{"formula": "orthorhombic Co₂FeAl", "sg": "Cmmm", "xc": "EAM (force field)", "ΔE relative to the Cmmm ordered structure (50% unlike pairs) [meV per atom]": 12.88}